DFT results

Formula  Symmetry  Case  Theory  Remark  Result  expt.
Al3InSb4  P-43m  -  SCAN+rVV10  -  enthalpy of formation -0.17 eV/atom  -
Ca4H6BrCl  C2/m  under biaxial strain of +1.5% in the (010) plane  LDA  -  relative permittivity εr (electronic contribution, averaged over directions) 5.109; zero-frequency electronic refractive index (directional average) 2.260  -
NaLiS  P4/nmm  -  PBEsol  -  calculated density 1.991 g cm⁻³; ⟨dNN⟩ 2.563 Å; a-axis length 3.993 Å; cell parameter along the c axis 6.486 Å; average Na-site bond length (14 nearest neighbors) 3.150 Å  a = 4.026, c = 6.495 Å (anti-PbFCl)
LaNbSe4  C2/c  -  PBEsol  without LO-TO splitting  highest-frequency Γ mode without LO–TO splitting 269 cm^-1  -
IrSn2  Fm-3m  -  optB86b-vdW  -  enthalpy of formation -0.28 eV/atom  -
La2CuZnSi2  P-6m2  -  PET-OMAD-S (machine-learned potential)  -  cell volume per atom 21.1 A^3/atom  -
Zn4S2SeTe  Cm  -  PET-OMAD-S (machine-learned potential)  without LO-TO splitting  highest-frequency Γ mode without LO–TO splitting 294 cm^-1  -
Ti3B2  P4/mbm  -  HSE06  -  cell volume per atom 11.6 A^3/atom  -